{"formula": "BaSrRhSi", "sg": "R3m", "xc": "LDA", "remark": "doubtful: it includes the strain energy of another functional's geometry", "heat of formation [eV/atom]": -0.53}